First-principles data

vacant O site near the boundary between non-crystalline La₂O₃ and non-crystalline SiO₂, a-La₂O₃ side, 2.2 Å from interface 2, site with 4 La nearest neighbors by r²SCAN (remark: one site in one model; the glass itself may hold the carrier; a nearby site is lower; a lower state of another sort isn't counted; not converged with the cell's size; a lower structure may be missing; the same calculation in HSE06 missed its lab check) => thermodynamic transition level ε(+2/+1) relative to the valence band maximum of amorphous La₂O₃ 3.20 eV